Calculated properties

Crystal & Space group & Case & Functional & Remark & Result \\
\hline
Ni$_{3}$Si (trinickel silicide) & Pm$\bar{3}$m & V_Si–C complex, C next to 4 Ni & r²SCAN & - & ħω_min of the three C normal modes (frozen host) 40 meV; energy quantum of the second-highest of the three localised carbon vibrations with the host held fixed 72 meV; highest vibrational mode energy ħω of C (host atoms fixed) 72 meV \\
TaSi$_{2}$ (tantalum disilicide) & P6$_{2}$22 & randomly located silicon vacancy defects (V_Si), 12.2 per 100 lattice sites, or 18% of the Si sites, atoms at rest, averaged over directions & PBEsol + Kubo-Greenwood & not checked against measurements & electrical resistivity in the T → 0 limit 186 micro-ohm cm; residual resistivity per unit defect concentration 15 μΩ cm per % of sites \\
HfO$_{2}$ (hafnia) & Pca2$_{1}$ & migration of the hydrogen interstitial, path: the lowest for long-range travel along one line, charge -1 & GGA-PBEsol & not checked against measurements & lowest principal value of the elastic dipole difference, saddle point minus orientation-averaged ground state (positive = expansive) -13.6 eV; intermediate principal value of the saddle-point elastic dipole tensor relative to the orientation-averaged ground state (positive = expansive) -1.6 eV; largest principal value of the saddle-point elastic dipole tensor relative to the orientationally averaged ground-state dipole tensor (positive for lattice expansion) 5.7 eV \\
gas-phase DEA reaction OsO$_{3}$F + e⁻ → OsO$_{3}$ + F⁻ & - & - & ωB97M-V//ωB97X-D3(BJ) & not checked against measurements & thermochemical threshold E$_{th}$(0 K) -0.75 eV \\
amorphous In-Ga-Zn oxide (In:Ga:Zn = 5:1:3) & - & O atom (neighbours Ga at 1.84 Å (which has 4 O), In at 2.18 Å (6 O), In at 2.20 Å (6 O), Zn at 2.21 Å (4 O)), defect-free, quenched sample 1, 1 eV broadening, energy scale calibrated to ZnO's measured peak & LAK with a full core hole on r²SCAN geometries & such values missed their lab check; a learned potential made the glass & oxygen K-edge XAS onset (0.25 Mb cross-section threshold) 532.40 eV; normalized first moment of the O K-edge XAS spectrum over 528–548 eV 538.28 eV; energy of the 1st of 2 peaks in the oxygen K-edge X-ray absorption spectrum 534.6 eV; energy of the 2nd of 2 maxima in the oxygen K-edge X-ray absorption spectrum 539.6 eV \\
β-Si$_{3}$N$_{4}$(0001) surface with 6.0 NH$_{2}$ and 6.0 NH groups per nm² & - & C atom (in C9H24HfN3; bonded to 3 H and C; one of 3 alike) of the adsorbed product of the step N-H* + Hf(NEtMe)4 → N-Hf(NEtMe)3* + HNEtMe, coverage 0.67 per nm² & HSE06 ΔSCF on r²SCAN+rVV10 geometries & its lab check passed, but had no case like this; the product may have lower forms & C 1s BE (vs. E$_{vac}$ of the adsorbate-free surface, one-point calibration to experiment) 288.72 eV \\
α-arsenic tritelluride & - & zirconium atom occupying an arsenic lattice site, on the 4i site with 6 Te neighbours at a mean 2.87 Å, in the growth that favours it most, with chemical potentials relative to the elements of -3.41 eV for Zr and 0 eV for As & r²SCAN+rVV10 with HSE06 band edges & not converged with the cell's size; not checked against measurements & formation energy (charge -1, Fermi level at VBM) 1.81 eV \\
Ta((CH3)3CN)(HN(CH3)2)(N(CH3)2)(NH2) adsorbed on N-terminated ε-TaN(10-11) & - & - & rev-vdW-DF2 & - & net atoms-in-molecules (AIM) charge of the adsorbate -0.39 e; work-function difference between the surface with and without the adsorbate, one adsorbate per 1.96 nm² -1.00 eV; ω$_{max}$ of the adsorbate (harmonic) 3476 cm⁻¹ \\
amorphous SiO$_{2}$ slab with 4.1 Si-bound CH$_{3}$ groups per nm² of surface & - & etch step (*O)2Si(CH3)2 + H2O(g) → (*O)2Si(CH3)(OH) + CH4(g) (H2O replacing CH3), at the Si that starts bonded to O at 1.64, O at 1.65, C at 1.84 and C at 1.85 Å, whose 1.85 Å bond breaks, 1.45 nm² cell & transition-state theory on HSE06-D3(BJ)//r²SCAN+rVV10 with a ωB97M-V cluster correction & r2SCAN+rVV10 missed its lab check on barriers; may include the release of crowding strain; one patch of a glass that a learned potential made; one site of one small amorphous model & common logarithm of the rate in s⁻¹ per empty site for crossing the barrier from the gas at 1 Torr and 25 °C -31.5; common logarithm of the rate in s⁻¹ per empty site for crossing the barrier from the gas at 1 Torr and 250 °C -17.1; common logarithm of the rate in s⁻¹ per empty site for crossing the barrier from the gas at 1 Torr and 600 °C -9.3; log base 10 of the per-second reaction rate constant of the adsorbed species at 25 °C -27.3; log base 10 of the per-second reaction rate constant of the adsorbed species at 250 °C -11.0; log base 10 of the per-second reaction rate constant of the adsorbed species at 600 °C -2.3 \\
amorphous mixed oxide of indium, gallium and zinc in the atomic proportions 3:1:1 & - & O atom (bonded to 2 In, 1 Ga and 1 Zn; 3.92 Å from the defect) at interstitial H (charge +1; as a hydroxyl; nearest metals In at 2.6 Å, In at 2.6 Å, In at 3.0 Å, Ga at 3.2 Å and In at 3.8 Å) & LAK on r²SCAN geometries & such values missed their lab check; a learned potential made the glass & NQCC C_Q for ¹⁷O 1.69 MHz \\
MgO & Fm-3m & Au on Mg's site, charge +1, 2 unpaired electrons & r²SCAN & - & direction-independent on-site spring constant k of gold 22.3 eV/Å² \\
5-layer WSe$_{2}$ slab with the stacking sequence AbA BcB AbA BaB AcA & - & sites lettered from the bottom, anions in capitals & optB86b-vdW & not checked against measurements & vdW gap d$_{vdW}$ between layers 1 and 2 from the bottom (atomic plane to atomic plane) 3.197 Å; vdW gap d$_{vdW}$ between layers 2 and 3 from the bottom (atomic plane to atomic plane) 3.198 Å; vdW gap d$_{vdW}$ between layers 3 and 4 from the bottom (atomic plane to atomic plane) 3.189 Å; vdW gap d$_{vdW}$ between layers 4 and 5 from the bottom (atomic plane to atomic plane) 3.199 Å \\
isolated neutral Cr–Nb diatomic system & - & lowest electronic state found, head-on collision, by centre-of-mass energy & scalar-relativistic MP2 & not checked against measurements; less sure, as one determinant describes the pair poorly; far from CCSD(T), as second order isn't enough & apsis of the collision at 1 eV 1.375 Å; apsis of the collision at 3 eV 1.354 Å \\
O$_{2}$_i molecule in a-In-Ga-Zn-O at an In:Ga:Zn atomic ratio of 1:2:1 & - & at a site beside a void where it rests at charge 0 as a triplet O2 molecule, with O bonded to no metal, and O bonded to Zn at 2.32 Å & HSE & a learned potential made the glass; not checked against measurements, and a related check on crystals missed; one site in one model & effective correlation energy U 0.49 eV \\
bare Rh(111) & - & C atom (bonded to 3 H and Al) of intact adsorbed AlMe3, coverage 1.01 per nm² & PBEsol ΔSCF on r²SCAN+rVV10 geometries & its lab check passed, but had no case like this & BE(C 1s) relative to the Fermi edge with single-line experimental calibration 283.28 eV \\
the aqueous cleavage of the Si-H bond of Si(OH)-H on an edge of a ten-atom cage cut from silicon and capped with H, as on a (100) face (a cluster model of silicon) by HF2⁻ & - & 3 further explicit waters, etchant at 1 mol/L, associative path & B3LYP-D4/C-PCM & this method missed its lab check & G(top) − G(bottom) at 25 °C for the two points that set the ωB97M-V barrier 93.5 kJ/mol \\
ZnTe (zinc telluride) & F$\bar{4}$3m & tantalum atom occupying a zinc lattice site & r²SCAN+rVV10 with HSE06 band edges & a charge may not be stable & ZPL (h⁺ capture at q = 0) 1.67 eV; Franck–Condon shift for hole capture at charge 0 0.23 eV; ⟨ħω⟩ (h⁺ capture, initial q = 0) 16 meV; S (Huang–Rhys, lower bound) for h⁺ capture at q = 0 14.7; classical NMP hole-capture barrier (initial charge state 0) 2.18 eV; FWHM at 300 K of the luminescence from hole capture by a centre of charge 0 0.26 eV \\
3rd TS of Sc-O scission in Sc$_{2}$O$_{3}$ wet etching (etchant H$_{3}$PO$_{4}$, water solvent, cluster model Sc(OH)F(H$_{2}$O)-OSc(OH)$_{2}$(H$_{2}$O)) & - & 3 further explicit waters, etchant at 1 mol/L, a path on which the metal first binds the new group; at this point: Sc-O breaks & ωB97M-V/SMD//B3LYP-D4 & - & Wiberg bond index of the Sc–O bond to the leaving group 0.06; IAO partial charge of the central Sc 1.43 e; net atomic charge of the leaving O from IAO population analysis -0.70 e \\
CH$_{3}$C(N)NCH$_{2}$ on the (111) surface of copper & - & - & rev-vdW-DF2 & this method missed its lab check & formation energy E$_{f}$ with respect to gaseous CH$_{4}$, NH$_{3}$ and H$_{2}$ 4.55 eV \\
adsorbate-free Ru(0001) & - & C atom (in CH3O2S; bonded to 3 H and S) of reacted MeSO3H (split into CH3O2S (on Ru) and OH (on Ru)), coverage 0.99 per nm² & PBEsol ΔSCF on r²SCAN+rVV10 geometries & not checked against measurements; other products may be lower & core-level C 1s binding-energy shift (relative to C bonded to 3 H and S in gaseous MeSO3H, after adding the adsorbate-free surface's work function) -1.76 eV \\
isolated neutral Ni–Bi diatomic system & - & lowest electronic state found, spin-unrestricted & scalar-relativistic Hartree-Fock & unlike r2SCAN's & number of spin-up minus spin-down electrons with the atoms 0.35 Å apart 5; number of spin-up minus spin-down electrons with the atoms 1.6 Å apart 3; number of spin-up minus spin-down electrons with the atoms 1.8 Å apart 3; number of spin-up minus spin-down electrons with the atoms 2 Å apart 3; number of spin-up minus spin-down electrons with the atoms 2.2 Å apart 5 \\
CoO(iPr-amd) adsorbed on Co(0001) & - & iPr-amd: N,N'-diisopropylacetamidinate & RPBE//rev-vdW-DF2 & the same calculation in rev-vdW-DF2 missed its lab check & formation energy relative to Co(s), CH$_{4}$(g), NH$_{3}$(g), H$_{2}$O(g) and H$_{2}$(g) 9.83 eV \\
aqueous acid attack by H$_{3}$O⁺ on cluster-modeled SiCN (Si(CH$_{3}$)$_{2}$(NH$_{2}$)-NHSiH$_{3}$) with hydrolytic Si-N bond rupture & - & 3 further explicit waters, etchant at 1 mol/L, associative path & ωB97M-V/C-PCM//B3LYP-D4 & this method missed its lab check; the change with temperature is unreliable; ωB97M-V's Si-N barriers are far below those from measured etch rates & log10(k$_{Eyring}$/s⁻¹) per bond at 80 °C with 1 mol/L etchant 4.4; log10(k$_{Eyring}$/s⁻¹) per bond at 160 °C with 1 mol/L etchant 5.5 \\
polar o-Hf$_{0.5}$Zr$_{0.5}$O$_{2}$ with 6.25% of the cations replaced by Sc and 1.56% of the O sites left vacant as compensation & - & (111) film at -3% biaxial strain, one quasi-random Hf15Zr15Sc2O63 cell, uniform polarization reversal through the tetragonal structure & r²SCAN+rVV10 & not checked against measurements; probably an upper bound & polarisation switching barrier 23.5 meV per formula unit \\
isolated slab with 8 metal-atom layers built from bulk P21/c Hf$_{0.5}$Zr$_{0.5}$O$_{2}$ in the (011) orientation & - & Hf and Zr in alternate planes, with 1 × (O replaced by 2 F) on each face per 38 Å² cell & PBEsol on r²SCAN+rVV10 geometries & not checked against measurements & surface energy per unit area (mean of both faces, relative to the crystal and free HF and H2O at 0 K) 0.25 J/m^2; E$_{rel}$ w.r.t. bulk monoclinic P21/c, HF(g) and H$_{2}$O(g) at 0 K 73.0 meV per cation; ΔE$_{rxn}$ per O exchanged for 2 F (clean-slab reference, HF consumed, H$_{2}$O formed, negative if favored) -3.074 eV; absolute vacuum-level difference between the two surfaces 0.03 eV \\
Al-substituted GaN(0001) (one Al at the closest equivalent top-layer position with no bond to the reaction site, surface otherwise H-covered) & - & reaction CH3* + H* → CH4(g) (recombinative desorption) at two neighbouring top atoms (Ga-CH3 and Ga-H), H on three top atoms in four, 1.05 nm² cell & rev-vdW-DF2//r²SCAN+rVV10 & not checked against measurements & reaction energy with products at infinite separation 1.94 eV; reaction energy to the adsorbed products, before desorption 1.72 eV; desorption energy of the gaseous product 0.22 eV \\
D022 Al3Ti & I4/mmm & D022 structure & r²SCAN + Boltzmann transport & this method missed its lab check & a-axis phonon-limited resistivity at 673 K 24.0 micro-ohm cm; ρ$_{ph}$ along the c axis at 673 K 25.9 micro-ohm cm; direction-averaged phonon-limited resistivity at 673 K 24.6 micro-ohm cm \\
*MoO$_{2}$Br → *MoOBr + *O over Mo(110) & - & - & harmonic transition-state theory on r²SCAN+rVV10//rev-vdW-DF2 & the same calculation in rev-vdW-DF2 missed its lab check on barriers; the saddle has no imaginary mode on a rigid slab; the saddle is mainly another motion than the bond's breaking & log10 k$_{f}$(200 °C) in s⁻¹ 8.7; log10 k$_{f}$(300 °C) in s⁻¹ 9.3; log10 k$_{f}$(400 °C) in s⁻¹ 9.8; log10 of the backward rate constant in site⁻¹ s⁻¹ at 300 °C and unit coverages 4.0 \\
product complex of the gas-phase ligand exchange Ir(acac)(CO)2 + SiCl4 → IrCl(CO)2 + SiCl3OC(CH3)(CHC(CH3)(O)) & - & singlet; acac: acetylacetonate & PBE0-D3(BJ)//ωB97X-D3(BJ) & not checked against measurements & ΔH_298 with respect to the isolated reactants -15.7 kJ/mol \\
SiCl$_{4}$ adsorbed on the Pt(111)(2×2)-O surface with O in fcc hollows at 1/4 ML & - & coverage 0.94 per nm², intact & rev-vdW-DF2 & not checked against measurements; partly dissociated, with a bond stretched by over 18%; at best metastable, as a reacted form is lower in r2SCAN+rVV10; a bond of the surface opens & binding energy to the surface (negative if bound) -0.51 eV \\
otherwise clean GaN(11-20) & - & reaction H2O(g) + CH3* → OH* + CH4(g) (exchange with a surface group; the molecule's H atom bonds to the surface group's C atom, and the rest of the molecule stays on the surface) at a surface Ga atom, a neighbouring N bears H, 1.14 nm² cell & rev-vdW-DF2//r²SCAN+rVV10 & not checked against measurements & adsorption energy prior to reaction (negative values indicate binding) -1.45 eV; ΔE from infinitely separated reactants to infinitely separated products -0.17 eV \\
Σ39 (752)[-111] symmetric tilt grain boundary in CsCl-type IrAl & - & - & r²SCAN & not checked against measurements & work of separation into two free surfaces 3.17 J/m^2 \\